Calculated properties

## ordered AgGa0.5Al0.5Te2 in I-4, No. 82
the RPA on the bulk modulus (on r2SCAN's orbitals) results
bulk modulus K calculated within the RPA: 49 GPa